## Cs₂SnCdI₆ (cesium tin cadmium iodide) (No. 83)
DFT (LDA) results
remark: doubtful: it includes the strain energy of another functional's geometry
energy of formation: -1.3 eV/atom

## zirconium(IV) sulfide, free-standing 2D crystal
DFT-r2SCAN results
ionization energy: 6.7 eV

## AgAuPdSn intermetallic (No. 31)
AM05 results
density of states within about 0.4 eV of the Fermi level: 0.371 states/eV per atom

## Ge1 S2 Se2 Zn2 (No. 42), 1:1 superlattice
DFT (LDA) results
energy of formation: -0.6 eV/atom

## platinum(IV) sulfide, free-standing 2D crystal, 2L, θ = 180°, S atop S
DFT-r2SCAN results
electron affinity: 4.8 eV

## AgCuNiSn (Pm)
DFT-PBE results
remark: doubtful: it includes the strain energy of another functional's geometry
energy of formation: 0.1 eV/atom

## molybdenum diselenide, free-standing 2D crystal
PET-OMat-S+D3(BJ) (machine-learned potential) results
energy of formation: -0.6 eV/atom

## CoAg intermetallic (No. 187)
PET-OMat-S (machine-learned potential) results
volume: 15 Å³/atom

## lead(II) selenide, free-standing 2D crystal
DFT (LDA) results
remark: doubtful
electron affinity: 4.5 eV

## Co1 Ge1 Pd1 Si1 (No. 6)
MACE-MPA-0 (machine-learned potential) results
volume: 14 Å³/atom

## tin(IV) chloride (No. 13)
DFT-r2SCAN results
remark: doubtful
mean electron mass: 0.83 m_e

## Al1 As1 Ga1 N1 (No. 156)
WC results
density of states within about 0.4 eV of the Fermi level: 0.110 states/eV per atom

## CuAu-ordered GaP₀.₅As₀.₅
GFN1-xTB (tight binding) results
volume: 23 Å³/atom

## ordered In₀.₅Ga₀.₅Sb (No. 21)
DFT-PBEsol results
energy of formation: 0.0 eV/atom

## S1 Se1 Zr1, free-standing 2D crystal, bilayer, 0° twist, Se atop Se
DFT-HSE06 results
calculated smallest direct gap: 1.954 eV

## S1 Se1 Sn1, free-standing 2D crystal, 2L, θ = 180°, Se atop Se
PET-MAD-S 1.6+D3(BJ) (machine-learned potential) results
binding energy of the two layers: 0.285 J/m²